Simulation summary

Crystal; Case; Method; Remark; Thermodynamic charge-state transition energy (+1/-1) measured from the valence band top of amorphous InGa3Zn2O8 [eV]; CTL (+1/-1) depth below the a-InGa3Zn2O8 CBM [eV]; Thermodynamic charge-state transition energy (+1/-1) measured from the valence band top of amorphous HfO2 [eV]; CTL (+1/-1) depth below the a-HfO2 CBM [eV]
N on O's site near the interface of amorphous HfO2 on amorphous InGa3Zn2O8; 1.5 Å into the amorphous InGa3Zn2O8 from interface 1, at a site bonded to 2 Ga + 1 Hf; DFT-HSE06; "one site in one model; the glass itself may hold the carrier; includes a wider rearrangement of the stack; not converged with the cell's size; this method missed its lab check"; 2.72; 0.14; 2.21; 3.35